In4Ga4As5Sb3 [Amm2], Pb substituting for In (next to 3 As and 1 Sb), 12.5% Pb
functional: r2SCAN+rVV10
theoretical energy of the lowest unoccupied state relative to the highest occupied state: 0.000 eV